First-principles data

With HSE06, we obtain for the CsK2Br3 (010) surface (space group Immm) (3.4 Å thick layer) a surface energy of 0.1 J/m². Calculations on Pb_Cd in sphalerite-type cadmium(II) selenide (1/16 substitution) with HSE06 yield a substitution energy of 1.0 eV.